Calculated properties

bare GaN(10-10), ordered monolayer of the carboxylic acid C7HF5O2 (R-COOH → RCOO* + H*, R = pentafluorophenyl, H* on a surface anion) | BEEF-vdW on rev-vdW-DF2 geometries (remark: this kind of calculation missed its lab check) | energetically most favorable coverage on a per-molecule basis (out of 2.43, 3.04 and 4.06): 3.04 molecules/nm²
amorphous La2Si2O7, reaction Si-O + HF → Si-F + H-O of one molecule with one Si-O bond, at one 1.61 Å bond picked as typical, with the attacked Si bonded to 4 O, and the leaving O to 1 Si and 3 La at angles of 94°, 96° and 145° to the bond | transition-state theory on r²SCAN+rVV10 (remark: not checked against measurements; a learned potential made the glass; other bonds change too; the search is unsure in glasses with a metal; includes the molecule's move from another atom, where it may react more easily; rough, as the saddle's unstable mode wasn't resolved; the attacked bond doesn't fully break; no tunnelling or back reaction) | lg k at 400 °C (rate constant k in s⁻¹, reactant molecule already beside the bond): 3.2 | lg k at 900 °C (rate constant k in s⁻¹, reactant molecule already beside the bond): 7.1
hydroxylated (001) surface of monoclinic HfO2 with 7.6 bridging OH groups per nm², band of the O-H stretch of hydrogen-bonded OH bonded to two Hf (the lower in wavenumber of 2 such; one mode per cell) at the reacting site after the step O-H* + O-HfCl3* → (O)2HfCl2* + HCl (earlier: HfCl4 binds at O-H and loses Cl as HCl; one surface proton had also moved), supercell cross-section 1.1 nm² | r²SCAN+rVV10 (remark: such values missed their lab check in r2SCAN+rVV10; the product may have lower forms) | harmonic wavenumber: 3027 cm^-1 | ν̃_harm with H replaced by ²H: 2208 cm^-1
H-free amorphous silicon oxycarbide with 9 at.% C (Si42C10O64 model), reaction Si-C + H2S → Si-SH + H-C of one molecule with one Si-C bond, at one 1.89 Å bond picked as typical, with the attacked Si bonded to 2 O and 2 C, and the leaving C to 4 Si at angles of 82°, 112° and 120° to the bond, with the molecule beside it, before it reacts | r²SCAN+rVV10 (remark: the glass is a bond-switching model) | QTAIM charge of the attacked Si center: 3.03 e | leaving C Bader charge: -2.74 e | Bader effective charge of the S atom originating from the molecule: 0.08 e | Bader charge on the transferred H atom: -0.02 e
ordered Hf0.5Zr0.5O2 (space group Pc), Mg_{Hf}–Vac_{O} pair, O site, 2 Hf + 1 Zr neighbours at a mean 2.11 Å, net moment 0 μB at charge 0 and 1 μB at charge -1 | HSE06 (remark: such values missed their lab check) | Franck–Condon relaxation energy in charge state 0 after a vertical transition from charge state -1: 1.16 eV | Huang–Rhys factor S for relaxation in charge state 0 from the geometry of charge state -1: 33 | ħΩ (charge 0, 0/-1 configuration coordinate): 29 meV | Franck–Condon relaxation energy in charge state -1 after a vertical transition from charge state 0: 1.06 eV | Huang–Rhys factor S for relaxation in charge state -1 from the geometry of charge state 0: 30 | ħΩ (charge -1, 0/-1 configuration coordinate): 29 meV
amorphous mixed oxide of indium, gallium and zinc in the atomic proportions 3:2:1, O atom (bonded to 1 In and 2 Ga; 3.54 Å from the defect) at an O vacancy with one H 2.4 Å away (charge -1; as H on metal; the missing O was bonded to 1 In, 1 Ga and 2 Zn; the metals nearest to the vacant site are In at 1.7 Å, In at 1.9 Å, Ga at 2.5 Å, In at 2.5 Å and In at 3.4 Å) | r2SCAN (remark: not checked against measurements; a learned potential made the glass; it may ionize in a larger cell; metals trap two of the electrons, and in HSE06 such forms are almost never as stable as charge +1; without the cell's charged background, about 0.2 eV higher per unit of positive charge; with the core hole its sign may differ) | initial-state chemical shift of the O 1s binding energy from its mean in the defect-free film: -0.04 eV | initial-state O 1s core-level binding energy shift relative to the same atom in the defect-free structure: -0.02 eV
single O atom on free-standing monolayer 1H-MoS2 with two S vacancies, one per face, as close together as possible | rev-vdW-DF2 on r²SCAN+rVV10 geometries (remark: barely checked against measurements) | binding energy Eb at the lowest-energy site (with respect to the isolated atom, positive for binding): 7.31 eV | ΔE relative to ½ O2, deepest site: -4.24 eV | deepest-site energy referenced to an adatom on the defect-free sheet: -3.68 eV
dissociation of adsorbed Al(CH3)3 into adsorbed Al(CH3)2 and CH3 on the Al/Ir-terminated IrAl(110) surface bearing 9.8 F atoms per nm², cell cross-section 1.02 nm^2 | RPBE//rev-vdW-DF2 (remark: the layer has a lower arrangement that the search missed; the surface itself rearranges; the layer rearranges into a higher form than its reference, and a lower one may exist; the search may have missed a lower arrangement of the layer; may include a further rebuilding of the surface; an earlier saddle may be higher) | ETS − E(gas-phase reactant): -0.77 eV
alpha-Al2O3 (space group R-3c), point defect Ir_{i}, charge 0, spin 1/2, about C1 symmetry, nucleus: Al with 6 O at 1.85 to 1.97 Å, 4.11 Å from the atom with the most spin | PBEsol on HSE06 geometries (remark: this charge is never the stable one) | ²⁷Al CQ: 1.80 MHz | N↑ − N↓ in the atom's Voronoi cell: 0.007 electrons
a 2-atom Bi cluster on θ-TaN(0001), with a full layer of NH in the places of the next N, lowest heaped or upright form | PBEsol (remark: an idealized termination) | min. d(Bi–Bi), intracluster: 2.65 angstrom | nearest-neighbor distance to a surface H atom: 2.83 angstrom | Σq_Bader over the cluster atoms: -0.09 e | Hirshfeld-partitioned net spin moment on the supported cluster: 0.0 μ_B | adhesion energy relative to the free cluster frozen in its supported geometry (positive = bound): 0.21 eV
reaction CHCHCHCHCCH2C* + O* → CHCCHCHCCH2C* + OH* on the Ir(100) surface | harmonic transition-state theory on r²SCAN+rVV10//rev-vdW-DF2 (remark: the same calculation in rev-vdW-DF2 missed its lab check on barriers) | common logarithm of the rate constant of the forward reaction in s⁻¹ per site, at 200 °C and unit coverages: -2.5 | common logarithm of the rate constant of the forward reaction in s⁻¹ per site, at 300 °C and unit coverages: 0.3 | common logarithm of the rate constant of the forward reaction in s⁻¹ per site, at 400 °C and unit coverages: 2.2 | base-10 logarithm of the per-site reverse rate constant in s⁻¹ at 300 °C and unit coverages: -5.1
amorphous Ga-Zn mixed oxide with a molar Ga-to-Zn ratio of 2:1, O atom (bonded to 1 Ga and 2 Zn; 2.66 Å from the defect) at an O vacancy holding one H (charge +1; as H on metal; the missing O was bonded to 2 Ga and 1 Zn; nearest metals Ga at 1.6 Å, Zn at 2.4 Å, Ga at 2.4 Å, Ga at 3.1 Å and Ga at 3.1 Å) | LAK on r²SCAN geometries (remark: such values missed their lab check; a learned potential made the glass) | ¹⁷O C_Q: 4.03 MHz
bare WC(0001), ending in W, ordered monolayer of the amine C18H39N (R-NH2 → RNH2*, R = octadecyl), 5.47 molecules per nm², 2 per cell | rev-vdW-DF2 | number of gauche defects in the tails: 0 per cell | mean number of adsorbate–substrate bonds: 1 per molecule | mean bond length between adsorbate N and surface W: 2.34 angstrom
wurtzite AlN, Ge_{Al}–S_{N} pair, charge -1, spin 1/2, about Cs symmetry, nucleus: Al with 4 N at 1.86 to 1.91 Å, 4.79 Å from the atom with the most spin, mean of 3 alike | DD-PBE0 on HSE06 geometries (remark: the isotropic part lacks core polarization) | ²⁷Al Fermi contact coupling A_iso: 14.0 MHz | ²⁷Al dipolar hyperfine coupling b (A∥ = a_iso + 2b): 0.85 MHz
prereaction complex for gas-phase formation of Pt(CH3O)F5 and HF from PtF6 and CH3OH by protonolysis, multiplicity = 3 | ωB97X-D3(BJ) | interatomic distance R(Pt-F) for the bond cleaved during the reaction: 2.04 angstrom | Mayer bond index of the Pt-F bond that the reaction cleaves: 0.41 | interatomic distance R(H-O) for the bond cleaved during the reaction: 1.26 angstrom | Mayer bond index of the H-O bond that the reaction cleaves: 0.45 | Pt-O internuclear distance for the bond formed in going from reactants to products: 3.70 angstrom | Mayer bond order of the Pt–O bond formed in the reaction: 0.00
aqueous-phase scission of the silicon–germanium bond in Si(GeH3)(SiH3)(OH)-GeH3 (a molecular model for SiGe) by the HF2⁻ ion, 3 additional explicit water molecules, 1 M etchant, associative mechanism | ωB97M-V/C-PCM//B3LYP-D4 (remark: this method missed its lab check; in ωB97M-V/SMD it lies below a neighboring minimum, so is no barrier from that side) | free energy of the H-transfer transition state TS3 relative to the isolated reactants at 25 °C: 36.4 kJ mol⁻¹
Si(001)-2×1 surface without adsorbates, band of the Ge-H stretch of GeH bonded to three Si (one mode per cell) at the reacting site after the step H2O(g) → OH* + H* (at neighbouring atoms of two dimers in one row (bare Ge and bare Ge)), supercell cross-section 2.4 nm² | rev-vdW-DF2 (remark: the product may have lower forms) | harmonic wavenumber: 2009 cm^-1
dissociation of adsorbed MoOF4 into adsorbed MoOF3 and F on Al-precovered Mo(110) (14.3 Al atoms per nm²), cell cross-section 1.12 nm^2 | optB88-vdW//rev-vdW-DF2 (remark: the same calculation in rev-vdW-DF2 missed its lab check on clean surfaces' barriers) | ETS − E(gas-phase reactant): -3.28 eV | transition-state destabilization relative to the clean surface, both energies referenced to the gas (positive = less stable): 0.25 eV
amorphous In-Ga-Zn oxide (In:Ga:Zn = 2:3:1), O atom (neighbours Ga at 1.82 Å (which has 4 O), Ga at 1.86 Å (4 O), Ga at 2.03 Å (4 O); 2.49 Å from the defect) at an O vacancy holding two H (charge 0; as two H on metals; the missing O was bonded to 1 In, 2 Ga and 1 Zn; nearest metals Ga at 2.0 Å, Ga at 2.2 Å, In at 2.3 Å, Zn at 2.8 Å and Ga at 3.4 Å) | HSE06 ΔSCF on r²SCAN geometries (remark: not checked against measurements; a learned potential made the glass) | O 1s core-level shift (CLS) from the mean O binding energy in the pristine film: 0.30 eV
elementary step NH* + O* → OH* + N* on NiAl(100) with Al termination | RPBE//rev-vdW-DF2 (remark: not checked against measurements) | energy of reaction with all species adsorbed separately: 0.26 eV
HI(ad) → H(ad) + I(ad) on the Si-terminated NbSi2(10-12) slab pre-dosed with 7.8 F per nm², cell cross-section 1.53 nm^2 | optB88-vdW//rev-vdW-DF2 (remark: the same calculation in rev-vdW-DF2 missed its lab check on clean surfaces' barriers; the layer has a lower arrangement that the search missed; the barrier may be too high, as the path starts above the reactants' lowest state; the surface itself rearranges; counts from the reactant's rearranged layer; the top may be too high, as its layer is in a higher form than the reactant's) | transition-state destabilization relative to the clean surface, both energies referenced to the gas (positive = less stable): 0.54 eV
α-cristobalite SiO2(101) with a single-silanol density of 4.9 nm⁻², band of the bend of OH bonded to Si (mixed with the Si-O stretch of OH bonded to Si; motion of the slab's own bonds; the lower in wavenumber of 2 such; 3 modes per cell) at the reacting site after the step Zn-O-H* + HfCl4 → Zn-O-HfCl3* + HCl (earlier: ZnMe2 binds at O-H and loses Me as CH4, then H2O replaces the grafted group's Me with OH, releasing CH4), supercell cross-section 1.6 nm² | rev-vdW-DF2 (remark: not checked against measurements; the product may have lower forms) | IIR per cell (E ⊥ surface): 360 km/mol
cleavage of SiHCl3* into SiCl3* + H* on a tetragonal WSi2(112) slab terminated by Si and pre-covered by 9.6 CO per nm², cell cross-section 1.24 nm^2 | harmonic transition-state theory on optB88-vdW//rev-vdW-DF2 (remark: the same calculation in rev-vdW-DF2 missed its lab check on clean surfaces' barriers; the layer has a lower arrangement that the search missed; the barrier may be far too high, as the path may not begin at the reactant's lowest pose; the saddle has no imaginary mode on a rigid slab; a structure isn't fully relaxed; the surface itself rearranges; counts from the reactant's rearranged layer; the top may be too high, as its layer is in a higher form than the reactant's; the search may have missed a lower arrangement of the layer; may include a further rebuilding of the surface; the layer is metastable; the saddle is mainly another motion than the bond's breaking; may be too fast, as any rise to the separated fragments isn't counted) | log10 γ (reaction probability per gas-phase collision with the surface, no blocking by the layer, 300 °C): -13.6
thermal ALD of Rh on Rh(111) from Rh(Me-amd)(CO)2, then HCOOH, doses: 10 Pa for 2 s then 100 Pa for 10 s, with 5 s purges, Me-amd: N,N'-dimethylacetamidinate | a mean-field microkinetic model on RPBE//rev-vdW-DF2 (worse than guessing on published processes) (remark: this model missed its lab check; the model has no sink for the precursor's carbon, so any that stays limits growth; no sign that the precursor is stable; near this end, growth that counts as self-limited may still rise with the dose) | maximum deposition temperature within the ALD window, scanned from 50 to 400 °C: 175 °C